First-principles data

formula	case	functional	remark	result
a-InGaZnO4 cooled at a rate of 270 × 10¹² K/s	Zn atom (bonded to 3 O; 2.93 Å from the defect) at an O vacancy holding two H (charge +2; as one H on metal and a hydroxyl; the missing O was bonded to 2 In and 1 Ga; nearest metals Ga at 1.8 Å, In at 2.4 Å, Zn at 2.9 Å, In at 3.0 Å and In at 3.7 Å)	HSE06 on r2SCAN geometries	such values missed their lab check; a learned potential made the glass	⁶⁷Zn quadrupolar coupling constant C_Q 53.1 MHz
amorphous gallium-zinc oxide (1:5 Ga:Zn)	Zn atom (neighbours O at 1.94, 1.96 and 2.03 Å; H at 1.72 Å; nearest metal Zn at 2.67 Å; 1.72 Å from the defect) at an O vacancy holding one H (charge -1; as H on metal; the missing O was bonded to 4 Zn; nearest metals Zn at 1.4 Å, Zn at 1.6 Å, Zn at 1.8 Å, Zn at 2.2 Å and Zn at 3.6 Å)	HSE06 on r2SCAN geometries	such values missed their lab check; a learned potential made the glass; metals trap two of the electrons, and in HSE06 such forms are almost never as stable as charge +1; the sign means little, as η is near 1	⁶⁷Zn quadrupolar coupling constant C_Q -23.4 MHz; quadrupole asymmetry parameter η 0.94
amorphous indium-zinc oxide (1:5 In:Zn)	Zn atom (bonded to 4 O; 3.99 Å from the defect) at an O vacancy holding one H (charge +1; as H on metal; the missing O was bonded to 4 Zn; nearest metals Zn at 1.9 Å, Zn at 2.0 Å, Zn at 2.0 Å, Zn at 2.8 Å and Zn at 3.1 Å)	LAK on r2SCAN geometries	such values missed their lab check; a learned potential made the glass	⁶⁷Zn quadrupolar coupling constant C_Q 24.9 MHz
amorphous phase of In-Ga-Zn-O with 1:1:2 cation stoichiometry	Zn atom (bonded to 4 O at 1.92 to 2.01 Å), defect-free, quenched sample 5	LAK on r2SCAN geometries	such values missed their lab check; a learned potential made the glass	⁶⁷Zn quadrupolar coupling constant C_Q 21.4 MHz